Computed values

* gaseous BBr3(thf)⁻, doublet, in loosely held pieces, anion of: tribromo(tetrahydrofuran)boron: ωB97X-D3(BJ) minimum internuclear distance r_min(B–Br) 2.001 Å, r(B-O) 4.414 Å